Q: What does r²SCAN+U give for triclinic Na5Mn2AlF12(110) surface [P-1]?
A: The surface energy σ is 0.5 J/m^2.

Q: What does r2SCAN give for cubic Ti7GaC8(100) surface [Fm-3m]?
A: The surface energy σ is 1.5 J/m^2.

Task: estimate the r²SCAN+rVV10 result for tetragonal HgCd2(111) surface [I4/mmm].
Answer: surface energy σ 0.7 J/m^2

Q: What does r2SCAN give for the (01-15) surface of ScAl3O6 [R3]?
A: The surface energy σ is 1.9 J/m^2.

Q: What does r2SCAN give for A15 Mo3Ge(111) surface?
A: The surface energy σ is 2.8 J/m^2.

Q: What does r²SCAN+rVV10 give for rhombohedral Sr2Th2As3P(12-32) surface [R-3m]?
A: The surface energy σ is 1.1 J/m^2.

Q: What does r2SCAN give for hexagonal tantalum carbide(10-12) surface [P6_3/mmc]?
A: The surface energy σ is 2.4 J/m^2.
In the lab, TaC (phase not stated) shows a mean surface energy of 1.29 J/m² (1373 K).

Q: What does r2SCAN give for the (010) surface of WO3 [P21]?
A: The surface energy σ is 1.1 J/m^2.

Task: estimate the r2SCAN result for orthorhombic ThSb2O7(121) surface [Imma] (remark: may be polar).
Answer: surface energy σ 1.5 J/m^2

Task: estimate the r²SCAN+rVV10 result for monoclinic Ca2GeSe3(13-1) surface [Cm].
Answer: surface energy σ 0.5 J/m^2

Q: What does r²SCAN+rVV10 give for rhombohedral MoNCl(0001) surface [R3m]?
A: The surface energy σ is 0.3 J/m^2.

Q: What does r2SCAN give for cubic LaPt4Ag(311) surface [F-43m]?
A: The surface energy σ is 1.6 J/m^2.